DFT results

- orthorhombic Y4PdAg3 in Pmm2: DFT (r2SCAN) 11 component of the elastic stiffness tensor in Voigt notation 86.6 GPa, 12 component of the elastic stiffness tensor in Voigt notation 55.4 GPa, 13 component of the elastic stiffness tensor in Voigt notation 56.7 GPa, 22 component of the elastic stiffness tensor in Voigt notation 106 GPa, 23 component of the elastic stiffness tensor in Voigt notation 64.0 GPa, 33 component of the elastic stiffness tensor in Voigt notation 113 GPa
- orthorhombic BaRh5As2 in Immm: DFT (r2SCAN) formation energy per atom -0.52 eV per atom
- Ti2PdZn in I4/mmm: DFT (r2SCAN) bare Drude plasma energy 5.45 eV, lowest principal unscreened plasma frequency 5.13 eV, ħω of the lowest plasmon 13.50 eV, plasmonic quality factor −ε1/ε2 at 633 nm 0.13, total solar absorptance of an opaque surface 38 %, visible light transmittance of a 10 nm film 29 %
- monoclinic MnVP2O7 in C2: r2SCAN+U abs(CQ) for V 1.62 MHz, highest-frequency V NQR line 0.340 MHz, EFG tensor eigenvalue Vzz for P 6.43 ×10²¹ V/m², asymmetry parameter of the electric field gradient at P 0.09
- orthorhombic Rb2AgI3 in Pnma: r2SCAN+rVV10 EFG tensor eigenvalue Vzz for Ag -1.39 ×10²¹ V/m², asymmetry parameter of the electric field gradient at Ag 0.32
- SrCaBi in P4/nmm: r2SCAN+rVV10 wavelength at the reflectance minimum 550 nm, reflectivity at the bottom of the spectral dip 30 %
- B-V2O5 in C2/c: DFT (r2SCAN) B/G 2.07, longitudinal speed of sound 7.22 km/s, transverse acoustic velocity 3.91 km/s, mean sound speed 4.37 km/s, Debye temperature θD 599 K, minimum lattice thermal conductivity 1.8 W m⁻¹ K⁻¹
- monoclinic Bi7O5F11 in C2: DFT (r2SCAN) 44 component of the elastic stiffness tensor in Voigt notation 24.8 GPa, 55 component of the elastic stiffness tensor in Voigt notation 37.1 GPa, 66 component of the elastic stiffness tensor in Voigt notation 24.2 GPa, 15 component of the elastic stiffness tensor in Voigt notation 6.9 GPa, 25 component of the elastic stiffness tensor in Voigt notation -0.8 GPa, 35 component of the elastic stiffness tensor in Voigt notation 0.5 GPa
- tetragonal K2NaCrO4 in I-4: r2SCAN+U mean K Bader volume 20.0 Å^3, mean Na Bader volume 8.9 Å^3, mean Cr Bader volume 7.8 Å^3, mean O Bader volume 18.5 Å^3
- monoclinic Mn2FeO4 in C2/m: hybrid DFT (HSE06) calculated single-spin-channel band gap 4.96 eV
- orthorhombic CaLa5In6 in Cmmm: DFT (r2SCAN) (remark: metallic, and in good metals electrons carry most of the heat) B/G 2.12, longitudinal speed of sound 3.52 km/s, transverse acoustic velocity 1.89 km/s, mean sound speed 2.11 km/s, Debye temperature θD 201 K, minimum lattice thermal conductivity 0.42 W m⁻¹ K⁻¹
- orthorhombic Pt5AgP2 in Immm: DFT (r2SCAN) occupation n_5d per Pt atom 8.9, occupied Pt 5d band center relative to the Fermi level -3.90 eV, occupation n_4d per Ag atom 9.8, occupied Ag 4d band center relative to the Fermi level -4.27 eV, occupation n_3p per P atom 3.4, occupied P 3p band center relative to the Fermi level -6.31 eV
- trigonal Y3MgAl2 in P-3m1: DFT (r2SCAN) bare Drude plasma energy 2.69 eV, lowest principal unscreened plasma frequency 2.59 eV, ħω of the lowest plasmon 12.87 eV, total solar absorptance of an opaque surface 45 %, visible light transmittance of a 10 nm film 18 %, energy width ΔE of the hyperbolic window 0.00 eV
- monoclinic KLiMn(CO3)(PO4) in P2_1: hybrid DFT (HSE06) calculated smallest direct band-gap energy Eg,dir 3.70 eV
- hexagonal Zr3IrAu2Al3 in P-62m: DFT (r2SCAN) mean Zr Bader volume 14.3 Å^3, mean Ir Bader volume 34.6 Å^3, mean Au Bader volume 30.6 Å^3, mean Al Bader volume 8.2 Å^3
- monoclinic SnGe2As3 in C2/m: r2SCAN+rVV10 density of states effective mass of holes 0.92 m_0, effective density of states for holes at room temperature 2.2e+19 cm⁻³, ΔE(VB1–VB2) 0.37 eV
- orthorhombic Mg3Mn4O7 in Immm: r2SCAN+U mean atoms-in-molecules (AIM) charge on Mg 1.75 e, mean atoms-in-molecules (AIM) charge on Mn 1.47 e, mean atoms-in-molecules (AIM) charge on O -1.59 e
- MgPtO3 in R3c: DFT (r2SCAN) abs(CQ) for O 8.88 MHz, highest-frequency O NQR line 2.46 MHz
- monoclinic Ca2Au3Zn2 in C2/m: DFT (r2SCAN) 11 component of the elastic stiffness tensor in Voigt notation 92.2 GPa, 12 component of the elastic stiffness tensor in Voigt notation 58.2 GPa, 13 component of the elastic stiffness tensor in Voigt notation 51.8 GPa, 22 component of the elastic stiffness tensor in Voigt notation 97.5 GPa, 23 component of the elastic stiffness tensor in Voigt notation 60.8 GPa, 33 component of the elastic stiffness tensor in Voigt notation 107 GPa
- rhombohedral Ba4Ru2WO12 in R3m: DFT (r2SCAN) mean atoms-in-molecules (AIM) charge on Ba 1.62 e, mean atoms-in-molecules (AIM) charge on Ru 2.05 e, mean atoms-in-molecules (AIM) charge on W 3.04 e, mean atoms-in-molecules (AIM) charge on O -1.14 e
- Y3MgPd2CuAl2 in Amm2: DFT (r2SCAN) reflectance at a wavelength of 450 nm 52 %, reflectance at a wavelength of 550 nm 56 %, reflectance at a wavelength of 633 nm 55 %, reflectance at a wavelength of 650 nm 55 %
- Ba2PdAu6Si in R-3m: DFT (r2SCAN) occupation n_5p per Ba atom 6.0, occupied Ba 5p band center relative to the Fermi level -14.32 eV, occupation n_4d per Pd atom 9.5, occupied Pd 4d band center relative to the Fermi level -2.75 eV, occupation n_5d per Au atom 9.7, occupied Au 5d band center relative to the Fermi level -4.77 eV
- AgVCl6 in R-3: DFT (r2SCAN) ΔE(VB1–VB2) 0.12 eV
- cubic Ra2PtCmO6 in Fm-3m: DFT (r2SCAN) imaginary dielectric function ε2 (interband only) at 0.5 eV 6.4, imaginary dielectric function ε2 (interband only) at 0.75 eV 8.4, imaginary dielectric function ε2 (interband only) at 1 eV 5.5, imaginary dielectric function ε2 (interband only) at 1.25 eV 1.8, imaginary dielectric function ε2 (interband only) at 1.5 eV 1.3, imaginary dielectric function ε2 (interband only) at 2 eV 0.36
- tetragonal Ti4CrRh3 in P4/mmm: DFT (r2SCAN) mean Ti Bader volume 9.9 Å^3, mean Cr Bader volume 16.4 Å^3, mean Rh Bader volume 20.0 Å^3
- triclinic Ba2Cu2FeF12 in P-1: r2SCAN+U EFG tensor eigenvalue Vzz for Ba 2.04 ×10²¹ V/m², asymmetry parameter of the electric field gradient at Ba 0.49, abs(CQ) for Ba 11.7 MHz, highest-frequency Ba NQR line 6.06 MHz, EFG tensor eigenvalue Vzz for Cu 10.8 ×10²¹ V/m², asymmetry parameter of the electric field gradient at Cu 0.13
- tetragonal Ba2Sr4Bi3O2 in I4/mmm: r2SCAN+rVV10 EFG tensor eigenvalue Vzz for Ba -9.77 ×10²¹ V/m², asymmetry parameter of the electric field gradient at Ba 0.00, abs(CQ) for Ba 55.8 MHz, highest-frequency Ba NQR line 27.9 MHz, EFG tensor eigenvalue Vzz for Sr -8.08 ×10²¹ V/m², asymmetry parameter of the electric field gradient at Sr 0.33
- rhombohedral Zr4CuC2N in R-3m: DFT (r2SCAN) occupation n_4d per Zr atom 2.8, occupied Zr 4d band center relative to the Fermi level -3.01 eV, occupation n_3d per Cu atom 9.7, occupied Cu 3d band center relative to the Fermi level -3.04 eV, occupation n_2p per C atom 3.3, occupied C 2p band center relative to the Fermi level -3.12 eV
- monoclinic Ga2SeS2 in Cc: DFT (r2SCAN) shear modulus of elasticity 25.0 GPa, elastic modulus 61.2 GPa, Poisson's coefficient ν 0.22, ρ_calc 4.08 g cm⁻³, incompressibility K 34.7 GPa, universal anisotropy index A^U 0.45
- tetragonal HfPt5Sb in P4/mmm: DFT (r2SCAN) bare Drude plasma energy 3.26 eV, total solar absorptance of an opaque surface 42 %, visible light transmittance of a 10 nm film 11 %, mean imaginary dielectric constant ε₂ due to interband transitions at wavelengths of 800 to 2500 nm 37
- triclinic C7H10AgClN2O4 in P-1: r2SCAN+rVV10 hole eff. mass (b direction) 5.2 m_0, effective mass of holes at 8° to the c-axis 14 m_0
- Ta2W5Mo in Pbam: DFT (r2SCAN) mean Ta Bader volume 14.2 Å^3, mean W Bader volume 17.2 Å^3, mean Mo Bader volume 16.1 Å^3